BaCaPd4As4 in I4/mmm by r2SCAN -> volume 20.7 Å³/atom
LaBN2 in P-1, C_N (site 5 of 6), on 1 of 12 sublattice sites by PBEsol -> substitution energy 4.18 eV
TiBrCl (100) in P4/nmm, 6.9 Å slab by PBEsol -> net moment 0.67 μB/atom
Sn3NbS8 in P-3m1, atomically thin sheet, 1 layer thick by vdW-DF-C09 -> density of states within about 0.2 eV of the Fermi level 0.353 states/eV per atom
MnCrNb2P2 in Pmn2_1 by PBEsol -> lattice constant a 3.501 Å, lattice constant b 6.183 Å, lattice constant c 7.221 Å, density 7.535 g/cm³, mean distance to the nearest neighbour 2.383 Å, shortest distance between two atoms 2.290 Å
Sn3TiS8 in R-3m, Sb_Sn, on 1 of 6 sublattice sites by PBEsol -> theoretical gap between filled and empty levels 0.000 eV
MoSSe in P-6m2, S_Se⁰, 24-atom cell, chemical potentials of the pure elements by SevenNet-l3i5+D3(BJ) (machine-learned potential) -> defect formation energy -0.46 eV
CdAgSb3 in I4mm, atomically thin sheet, 1 layer thick by r2SCAN+SOC (remark: doubtful) -> work function 4.86 eV